DFT results

Within r²SCAN, an ordered substitutional alloy with Zr occupying 1/16 of the Mo sites in molybdenum (Mo) [Im-3m] (neutral Mo15Zr supercell, space group Pm-3m, uniaxial tension along [100], transverse stresses relaxed) is found to have an elastic strain energy per atom under a tensile strain of 1% of 1.8 meV/atom, an elastic strain energy per atom under a tensile strain of 2.5% of 11.1 meV/atom, an elastic strain energy per atom under a tensile strain of 5% of 42.1 meV/atom, an elastic strain energy per atom under a tensile strain of 7.5% of 89.6 meV/atom, an elastic strain energy per atom under a tensile strain of 10% of 149.5 meV/atom and an elastic strain energy per atom under a tensile strain of 11.2% of 182.3 meV/atom. boron monoarsenide (BAs) [F-43m] (biaxial tension, εxx = εyy, σzz = 0, z ⊥ (111)) was studied in r²SCAN, where its stored elastic energy when biaxially strained by 0.8% equals 2.1 meV/atom, its stored elastic energy when biaxially strained by 2% equals 12.3 meV/atom, its stored elastic energy when biaxially strained by 4% equals 46.6 meV/atom, its stored elastic energy when biaxially strained by 6% equals 99.4 meV/atom, its stored elastic energy when biaxially strained by 8% equals 167.7 meV/atom and its stored elastic energy when biaxially strained by 10% equals 248.4 meV/atom. hafnium(IV) sulfide (HfS2) [P-3m1] (1T polytype, pulled in tension in the [2-1-10] direction, other stresses relaxed) was studied in r²SCAN+rVV10, where its elastic strain energy per atom under a tensile strain of 1% equals 1.0 meV/atom, its elastic strain energy per atom under a tensile strain of 2.5% equals 6.0 meV/atom, its elastic strain energy per atom under a tensile strain of 5% equals 23.0 meV/atom, its elastic strain energy per atom under a tensile strain of 7.5% equals 49.2 meV/atom, its elastic strain energy per atom under a tensile strain of 10% equals 83.5 meV/atom and its elastic strain energy per atom under a tensile strain of 12.5% equals 124.6 meV/atom. tantalum(III) nitride (TaN) [P-6m2] (WC-type crystal, [0001] compressive loading, cell otherwise free to relax) was studied in r²SCAN (remark: past the first instability in r2SCAN), where its deformation energy (20% compressive strain) equals 1651.4 meV/atom.